DFT results

Within r²SCAN, Ag at the Σ7 (213̄0)[0001] STGB in hcp Ru (on Ru sites, solute coverage 3.28 atoms/nm²) is found to have a min. Ag-Ru interatomic distance, d_min of 2.73 angstrom, a net atomic charge of the Ag solute from Bader analysis of -0.02 e and a change in grain boundary normal expansion with respect to the clean boundary of 0.11 angstrom.